First-principles data

According to r²SCAN, YNb$_3$Fe$_8$ (space group P3m1) has a DOS at E$_F$ of 0.77 per eV per atom.
At the r²SCAN level, Sc$_6$ZnAl$_3$ (space group P2$_1$/m) shows a DOS at E$_F$ of 0.76 per eV per atom.